Computed values

[r2SCAN+U] Ba5Mn5O14 in Ama2: distance to the convex hull = 0.0 meV atom⁻¹, mass density = 5.96 g/cm³
[r2SCAN+rVV10] triclinic C16H24N6O8 in P-1: B/G ratio = 3.07, longitudinal wave velocity = 5.21 km s⁻¹, transverse sound velocity = 2.48 km s⁻¹, Debye velocity = 2.79 km s⁻¹, Debye temperature = 410 K, minimum lattice thermal conductivity = 1.4 W m-1 K-1
[r2SCAN] orthorhombic Ag5In2 in Cccm: mean Bader basin volume V_Bader of Ag = 18.7 Å³, mean Bader basin volume V_Bader of In = 20.3 Å³
[r2SCAN] LiHoO2 in P21/c: effective mass of holes in a direction inclined at 4° to [101] = 1.1 m_0, m*h,b = 1.2 m_0, effective mass of holes in a direction inclined at 3° to [10−1] = 21 m_0
[r2SCAN] trigonal KNaTiF6 in P312: average Bader charge of K = 0.93 e, average Bader charge of Na = 0.91 e, average Bader charge of Ti = 2.54 e, average Bader charge of F = -0.73 e
[r2SCAN] Rb2BrClF8 in Immm: atomic volume = 17.1 Å³ per atom
[HSE06] monoclinic Bi2InO4F in C2/m: calculated energy band gap = 3.39 eV
[r2SCAN] tetragonal In8Bi in I4/mmm: DOS at the Fermi level (SOC included) = 0.43 per eV per atom
[r2SCAN] tetragonal Hf2CuAs3 in P-4m2: Re εr at 633 nm wavelength = 1.5, imaginary part of the dielectric function at 633 nm = 18
[r2SCAN] Sr2Ag2IrO6 in C2/m: enthalpy of formation = -1.44 eV/atom
[r2SCAN] rhombohedral MgCu4Si2 in R-3m (remark: metallic, and in good metals electrons carry most of the heat): B/G ratio = 2.73, longitudinal wave velocity = 5.15 km s⁻¹, transverse sound velocity = 2.56 km s⁻¹, Debye velocity = 2.87 km s⁻¹, Debye temperature = 356 K, minimum lattice thermal conductivity = 0.99 W m-1 K-1
[r2SCAN] PdPtIn2 in P4/mmm: NN Pd–In separation = 2.84 Å, NN Pt–In separation = 2.84 Å
[r2SCAN] orthorhombic Au3Zn2Al in Cmmm: average Bader charge of Au = -1.04 e, average Bader charge of Zn = 0.61 e, average Bader charge of Al = 1.90 e
[r2SCAN] Sc8InS4 in I4/m: zz component of the In electric-field-gradient tensor in its principal axis system = 3.92 ×10²¹ V/m², electric field gradient asymmetry η at the indium nucleus = 0.00, size of the In NMR quadrupolar coupling CQ = 73.1 MHz, In NQR frequency ν_NQR (highest line) = 12.2 MHz, zz component of the S electric-field-gradient tensor in its principal axis system = 1.12 ×10²¹ V/m², electric field gradient asymmetry η at the sulfur nucleus = 0.20
[HSE06] HgCoV2O7 in C2: calculated smallest valence-to-conduction band separation at the same k-point = 2.87 eV, bandgap calculated with spin–orbit coupling (SOC) = 2.85 eV
[r2SCAN] monoclinic Zr3Cu4Zn4 in C2/m: interband imaginary permittivity ε″ at 3 eV = 12, interband imaginary permittivity ε″ at 5 eV = 10
[r2SCAN+rVV10] monoclinic C5H7N3O2S in P2_1/c: electron mass 2° off the a-axis = 4.9 m_0, electron effective mass me* at 2° from the (001) normal = 9.5 m_0, conduction-band effective mass along b = 11 m_0
[r2SCAN] Ba3Sr13 in Amm2: Sr–Sr nearest-neighbor distance = 4.15 Å, NN Ba–Sr separation = 4.21 Å
[r2SCAN+U+rVV10] Cs2SrMnBr6 in P-3m1: electron effective mass m* = 7.00 m_0
[r2SCAN+rVV10] orthorhombic YSe2S in Cmcm: mean Bader basin volume V_Bader of Y = 14.0 Å³, mean Bader basin volume V_Bader of Se = 24.1 Å³, mean Bader basin volume V_Bader of S = 25.2 Å³
[HSE06] monoclinic Ba4CuInS6 in P2_1/c: calculated smallest valence-to-conduction band separation at the same k-point = 2.49 eV, bandgap calculated with spin–orbit coupling (SOC) = 2.48 eV
[r2SCAN] ScPtSi2 in Pnma: intraband plasma frequency = 3.29 eV, √⟨v_F²⟩ = 4.26 ×10⁵ m/s, ρ0 × λ = 20.7 ×10⁻¹⁶ Ω m², ħω_p,min = 2.06 eV, highest plasma frequency ωp in any direction = 4.72 eV, product of resistivity and electron mean free path along the most favourable axis = 10.8 ×10⁻¹⁶ Ω m²
[r2SCAN] Ag4HfF10 in I4/m: Ag-site μ_spin magnitude (incl. SOC) = 0.33 μ_B, total spin magnetic moment with spin-orbit coupling = 1.94 μB per formula unit
[r2SCAN] monoclinic Nb2CoIrSn2 in Pm, 193Ir Mössbauer spectrum: mean IS (vs. metallic Ir) = 1.19 mm/s